DFT results

PBEsol run on TiSi(010) in #65, 4.1 Å film finished: surface energy per unit area = 1.28 J/m^2
PBE run on NbWSe2S2 in #156, neutral missing W atom (V_W), 24-atom cell finished: average DOS within approximately ±0.4 eV of the Fermi level = 0.649 states/eV per atom